First-principles data

According to DFT-HSE06, orthorhombic BaSrZnP2 [Cmc21] has a volume of 26.9 Å³/atom. According to r2SCAN+D3(BJ), La2Te2S [R-3m] has a density of 5.286 g/cm³, a mean distance to the nearest neighbour of 3.097 Å, a lattice constant a of 4.486 Å, a lattice constant c of 30.56 Å and a mean distance from the La site to its 6 nearest neighbours of 3.110 Å. According to DFT-HSE06, NaLa2TaO6 [P21/c] (+1.5% shear strain between [010] and [100]) (remark: without LO-TO splitting) has a highest zone-center phonon of 750 cm-1. According to DFT-PBEsol, BaTeI [Immm] (remark: doubtful) has a static dielectric constant of 8.3. According to PBE0, SrCaAuSb [F-43m] has a computed band gap of 1.22 eV. At the SevenNet-l3i5 (machine-learned potential) level, GaNi<sub>8</sub> [I4/mmm] shows a bulk modulus of 188 GPa. According to DFT-r2SCAN, PbSi<sub>2</sub>CGe<sub>2</sub> [P3m1] (+3% (11-20) biaxial strain) has a lattice constant a of 3.940 Å, a lattice constant c of 9.746 Å, a density of 5.446 g/cm³, a mean distance to the nearest neighbour of 2.227 Å, a shortest distance from C to its first shell of neighbours of 1.886 Å and a longest distance from C to its first shell of neighbours of 1.886 Å. At the DFT (LDA) level, Pd<sub>2</sub>PtMg [P4/mmm] (-2% (001) biaxial strain) (remark: doubtful) shows an energy relative to the unstrained cell of 6.133 meV/atom. According to CHGNet 0.3.0 (machine-learned potential), VAlO<sub>4</sub> [F-43m] has a volume of 21.7 Å³/atom. At the SCAN level, RuV<sub>2</sub> [P-3m1] shows a density of states within about 0.2 eV of the Fermi level of 0.495 states/eV per atom. At the DFT-HSE06 level, TaInO<sub>4</sub> [Cmmm] shows a density of 8.074 g/cm³, a mean distance to the nearest neighbour of 2.000 Å, a lattice constant a of 6.740 Å, a lattice constant b of 6.995 Å, a lattice constant c of 3.139 Å and a mean distance from the In site to its 6 nearest neighbours of 2.154 Å. At the DFT-r2SCAN level, CuAuCa<sub>2</sub>P<sub>2</sub> [P-6m2] (+0.5% (10-10) biaxial strain) shows a lattice constant c of 7.959 Å, a density of 5.620 g/cm³, a mean distance to the nearest neighbour of 2.624 Å, a shortest distance from P to its first shell of neighbours of 2.390 Å, a longest distance from P to its first shell of neighbours of 2.403 Å and a strain normal to the (10-10) plane of -0.301 %.